* LaCF (C2/m): r²SCAN stiffness coefficient c44 49.3 GPa, stiffness coefficient c55 44.8 GPa, stiffness coefficient c66 36.7 GPa, stiffness coefficient c15 -6.8 GPa, stiffness coefficient c25 7.8 GPa, stiffness coefficient c35 3.6 GPa
* SrMgAu2Al (I-4m2): r²SCAN stiffness coefficient c11 82.2 GPa, stiffness coefficient c12 58.0 GPa, stiffness coefficient c13 57.9 GPa, stiffness coefficient c33 95.6 GPa, stiffness coefficient c44 29.6 GPa, stiffness coefficient c66 22.1 GPa
* bismuth nickel oxide (BiNiO3) (R3): r²SCAN+U stiffness coefficient c11 222 GPa, stiffness coefficient c12 115 GPa, stiffness coefficient c13 64.7 GPa, stiffness coefficient c33 165 GPa, stiffness coefficient c44 69.7 GPa, stiffness coefficient c14 4.7 GPa
* AgGaGeO4 (I-4): r²SCAN stiffness coefficient c11 111 GPa, stiffness coefficient c12 60.3 GPa, stiffness coefficient c13 65.4 GPa, stiffness coefficient c33 82.8 GPa, stiffness coefficient c44 25.5 GPa, stiffness coefficient c66 26.7 GPa
* monocalcium gallate (CaGa2O4) (P2_1/c): r²SCAN stiffness coefficient c46 5.8 GPa
* Sr2IrIn2 (C2/m): r²SCAN stiffness coefficient c11 57.3 GPa, stiffness coefficient c12 33.1 GPa, stiffness coefficient c13 25.6 GPa, stiffness coefficient c22 56.8 GPa, stiffness coefficient c23 44.6 GPa, stiffness coefficient c33 82.9 GPa
* CaCoRuC2 (I-4m2): r²SCAN stiffness coefficient c11 290 GPa, stiffness coefficient c12 144 GPa, stiffness coefficient c13 54.5 GPa, stiffness coefficient c33 174 GPa, stiffness coefficient c44 11.9 GPa, stiffness coefficient c66 178 GPa
* SrCu2SeS (Cmcm): r²SCAN stiffness coefficient c44 34.5 GPa, stiffness coefficient c55 55.3 GPa, stiffness coefficient c66 23.0 GPa
* cubic perovskite thallium manganese trichloride: r²SCAN+U+rVV10 stiffness coefficient c11 74.3 GPa, stiffness coefficient c12 25.0 GPa, stiffness coefficient c44 18.0 GPa
* Y4Ni2C5 (Pmm2): r²SCAN stiffness coefficient c44 95.0 GPa, stiffness coefficient c55 82.6 GPa, stiffness coefficient c66 89.0 GPa
* C16H17ClO2Sn (Cc): r²SCAN+rVV10 stiffness coefficient c46 0.5 GPa
* TaW6Mo5 (Immm): r²SCAN stiffness coefficient c11 469 GPa, stiffness coefficient c12 181 GPa, stiffness coefficient c13 221 GPa, stiffness coefficient c22 515 GPa, stiffness coefficient c23 178 GPa, stiffness coefficient c33 473 GPa
* Fe3CrSn2(PO4)6 (R3): r²SCAN+U stiffness coefficient c11 180 GPa, stiffness coefficient c12 63.4 GPa, stiffness coefficient c13 74.5 GPa, stiffness coefficient c33 210 GPa, stiffness coefficient c44 37.4 GPa, stiffness coefficient c14 4.4 GPa
* BaPt(PO4)2 (C2/m): r²SCAN stiffness coefficient c46 -12.4 GPa
* LaMgAuGe2 (I-4m2): r²SCAN stiffness coefficient c11 148 GPa, stiffness coefficient c12 42.3 GPa, stiffness coefficient c13 61.4 GPa, stiffness coefficient c33 110 GPa, stiffness coefficient c44 23.6 GPa, stiffness coefficient c66 35.9 GPa
* CuCr3O8 (C2/m): r²SCAN+U stiffness coefficient c46 24.5 GPa